rhombohedral Pb3SeO6 (R-3) was studied in WC, where its harmonic average of the effective mass of holes over crystal directions equals 1.062 m_e.

Within DFT-HSE06, trigonal Ga2SiGeO6 (P31m) (9 GPa) is found to have a calculated band gap of 5.27 eV.

rhombohedral Sn7SSe5Te (R3m) was studied in DFT-r2SCAN, where its cell volume per atom equals 28.1 Å^3/atom.

CoPd5 (P-62m) (spins 120° spiral) was studied in BLYP, where its calculated band gap equals 0.00 eV.